compound & method & remark & result \\
\hline
amorphous silicon sodium lithium oxide (Si₀.₆₂Na₀.₂Li₀.₁₈O₁.₄₃) & r2SCAN+rVV10 & a learned potential made the glass & mass density (ρ) 2.314 g/cm^3; E-modulus 56.837 GPa; average cation coordination number 4.123; mean bond length 1.872 Å; per-atom formation energy -2.809 eV/atom \\
amorphous IWO (In:W = 90:10) & r2SCAN+rVV10 & a learned potential made the glass & mass density (ρ) 6.99 g/cm^3 \\
amorphous ITZO (Sn:Zn:In = 62:30:8) & r2SCAN+rVV10 & a learned potential made the glass & mass density (ρ) 6.452 g/cm^3; E-modulus 118.151 GPa; average cation coordination number 5.476; mean bond length 2.064 Å; per-atom formation energy -1.724 eV/atom \\
amorphous Hf72Mg21Si7 oxide & r2SCAN+rVV10 & a learned potential made the glass & mass density (ρ) 8.065 g/cm^3; E-modulus 135.940 GPa; average cation coordination number 5.958; mean bond length 2.070 Å; per-atom formation energy -3.543 eV/atom \\
amorphous Se-As-Ge (29 at.% As and 10 at.% Ge, balance Se) & a learned potential & - & mass density (ρ) 4.114 g/cm^3; atomic number density 32.111 atoms/nm³; average coordination number 2.498 \\
Fe-B-Si glass (17 at.% B and 13 at.% Si, balance Fe) & r²SCAN & a learned potential made the glass & mass density (ρ) 6.91 g/cm^3 \\
amorphous tin indium silicon zinc oxide (Sn₀.₅₇In₀.₂Si₀.₁₄Zn₀.₀₉O₁.₈₁) & r2SCAN+rVV10 & a learned potential made the glass & mass density (ρ) 5.94 g/cm^3 \\
amorphous Al59Ba14Hf14Si13 oxynitride with 48% N & r2SCAN+rVV10 & a learned potential made the glass & mass density (ρ) 4.580 g/cm^3; E-modulus 132.016 GPa; average cation coordination number 4.810; mean bond length 2.118 Å; per-atom formation energy -2.302 eV/atom \\
amorphous Hf-Y-Lu-O (cation ratio Hf:Y:Lu = 80:11:9) & r2SCAN+rVV10 & a learned potential made the glass & mass density (ρ) 8.979 g/cm^3; E-modulus 141.712 GPa; average cation coordination number 6.367; mean bond length 2.137 Å; per-atom formation energy -3.765 eV/atom \\
amorphous tin gallium zinc indium oxide (Sn₀.₄₇Ga₀.₂₅Zn₀.₂₃In₀.₀₅O₁.₆₂) & r2SCAN+rVV10 & a learned potential made the glass & mass density (ρ) 6.16 g/cm^3 \\
amorphous Zn-Ga-O (cation ratio Zn:Ga = 80:20) & r2SCAN+rVV10 & a learned potential made the glass & mass density (ρ) 5.37 g/cm^3 \\
amorphous silicon yttrium oxide (Si₀.₆₃Y₀.₃₇O₁.₈₁₅) & a learned potential & - & mass density (ρ) 3.371 g/cm^3; atomic number density 71.791 atoms/nm³; average cation coordination number 4.933 \\
amorphous Se-Ge-S (11 at.% Ge and 8 at.% S, balance Se) & r2SCAN+rVV10 & a learned potential made the glass & mass density (ρ) 4.01 g/cm^3 \\
amorphous Al62Ta23Mg15 oxide & r2SCAN+rVV10 & a learned potential made the glass & mass density (ρ) 4.774 g/cm^3; E-modulus 132.461 GPa; average cation coordination number 4.907; mean bond length 1.892 Å; per-atom formation energy -3.136 eV/atom \\
amorphous Co35Fe27B24Si14 & r²SCAN & a learned potential made the glass & mass density (ρ) 7.14 g/cm^3 \\
Mo-Ge glass (21 at.% Ge, balance Mo) & r²SCAN & a learned potential made the glass; some cells are partly ordered & mass density (ρ) 9.57 g/cm^3 \\
Co-B-Zr glass (22 at.% B and 7 at.% Zr, balance Co) & r²SCAN & a learned potential made the glass & mass density (ρ) 8.09 g/cm^3 \\
amorphous Hf63Si25La12 oxide & r2SCAN+rVV10 & a learned potential made the glass & mass density (ρ) 7.381 g/cm^3; E-modulus 112.568 GPa; average cation coordination number 5.921; mean bond length 2.095 Å; per-atom formation energy -3.541 eV/atom \\
amorphous SiBON (37.5 at.% Si, 2 at.% B, 25.4 at.% O and 35.1 at.% N) & r2SCAN+rVV10 & a learned potential made the glass & mass density (ρ) 2.728 g/cm^3; E-modulus 173.189 GPa; average cation coordination number 3.946; mean bond length 1.691 Å; per-atom formation energy -1.746 eV/atom \\
amorphous HfSrON (28.8 at.% Hf, 9.6 at.% Sr, 50.5 at.% O and 11.1 at.% N) & r2SCAN+rVV10 & a learned potential made the glass & mass density (ρ) 8.180 g/cm^3; E-modulus 113.809 GPa; average cation coordination number 6.094; mean bond length 2.244 Å; per-atom formation energy -3.253 eV/atom \\
amorphous Te-Se-Sb-As (27 at.% Se, 18 at.% Sb and 8 at.% As, balance Te) & r2SCAN+rVV10 & a learned potential made the glass & mass density (ρ) 5.45 g/cm^3 \\
amorphous aluminum yttrium silicon oxide (Al₀.₅₆Y₀.₃₄Si₀.₁O₁.₅₅) & a learned potential & - & mass density (ρ) 3.758 g/cm^3; atomic number density 79.105 atoms/nm³; average cation coordination number 5.095 \\
amorphous Si₂Se₃ & r2SCAN+rVV10 & a learned potential made the glass & mass density (ρ) 3.20 g/cm^3 \\
amorphous Ge29Si18Se53 & r2SCAN+rVV10 & a learned potential made the glass & mass density (ρ) 4.06 g/cm^3 \\
amorphous Sn69Zn12Ga10Al9 oxide & r2SCAN+rVV10 & a learned potential made the glass & mass density (ρ) 6.104 g/cm^3; E-modulus 119.050 GPa; average cation coordination number 5.530; mean bond length 2.031 Å; per-atom formation energy -1.852 eV/atom \\
amorphous W46Ta29N15Co10 & r²SCAN & a learned potential made the glass & mass density (ρ) 16.171 g/cm^3; average coordination number 11.5; mean bond length 2.782 Å; per-atom formation energy 0.020 eV/atom \\
amorphous hafnium aluminum zirconium oxide (Hf₀.₃₈Al₀.₃₆Zr₀.₂₆O₁.₈₂) & r2SCAN+rVV10 & a learned potential made the glass & mass density (ρ) 6.505 g/cm^3; E-modulus 145.868 GPa; average cation coordination number 5.792; mean bond length 2.030 Å; per-atom formation energy -3.536 eV/atom \\
amorphous Ti-Te-O (cation ratio Ti:Te = 51:49) & r2SCAN+rVV10 & a learned potential made the glass & mass density (ρ) 4.78 g/cm^3 \\
amorphous silicon lanthanum phosphorus oxide (Si₀.₆La₀.₃P₀.₁O₁.₉) & r2SCAN+rVV10 & a learned potential made the glass & mass density (ρ) 3.702 g/cm^3; E-modulus 65.706 GPa; average cation coordination number 4.943; mean bond length 2.007 Å; per-atom formation energy -3.170 eV/atom \\
amorphous silicon boron oxide (Si₀.₅₈B₀.₄₂O₁.₇₉) & r2SCAN+rVV10 & a learned potential made the glass & mass density (ρ) 2.081 g/cm^3; E-modulus 43.581 GPa; average cation coordination number 3.578; mean bond length 1.530 Å; per-atom formation energy -2.800 eV/atom \\
amorphous tin zinc zirconium tungsten oxide (Sn₀.₅₄Zn₀.₂₃Zr₀.₁₄W₀.₀₉O₁.₈₆) & r2SCAN+rVV10 & a learned potential made the glass & mass density (ρ) 6.258 g/cm^3; E-modulus 115.871 GPa; average cation coordination number 5.560; mean bond length 2.048 Å; per-atom formation energy -2.050 eV/atom \\
amorphous zirconium aluminum oxide (Zr₀.₇Al₀.₃O₁.₈₅) & r2SCAN+rVV10 & a learned potential made the glass & mass density (ρ) 4.94 g/cm^3 \\